DFT results

According to PBEsol, the band of the O-H stretch of weakly hydrogen-bonded OH bonded to Si (3 modes per cell) at the reacting site after the step O-SiMe3* + Al2Me6 → O-Al2Me5* + SiMe4 (earlier: SiMe3(NMe2) binds at O-H and loses NMe2 as HNMe2) on hydroxylated (101) face of α-cristobalite SiO2 with 4.9 OH nm⁻² present as single silanols (1.6 nm² per periodic cell) (remark: not checked against measurements; the product may have lower forms) has an infrared intensity per cell for polarization perpendicular to the surface of 290 km/mol.

According to PBEsol, the band of the Si-H stretch of SiH bonded to three Si (2 modes per cell) beside the reacting site before the step PH3(g) → PH2* + H* (at two bonded surface atoms (bare Ge and bare Ge)) on Si(110) covered with hydrogen except at the reacting site (1.3 nm² per periodic cell) (remark: not checked against measurements) has an infrared intensity per cell for polarization perpendicular to the surface of 18 km/mol.